DFT results

* rhombohedral Be2Zn3Se4Te (R3m, No. 160), biaxial ε∥ = -2%, (11-20) plane: SevenNet-0+D3(BJ) (machine-learned potential) mean atomic volume 20.9 Å³ per atom
* orthorhombic Ag3Pt5 (Amm2, No. 38): EAM (force field) mean atomic volume 15.3 Å³ per atom
* monoclinic Zn2Sn2AsBiSb2 (C2, No. 5): LDA mean atomic volume 29.4 Å³ per atom
* In2Al2PAs3 (Cm): Hartree-Fock mean atomic volume 25.7 Å³ per atom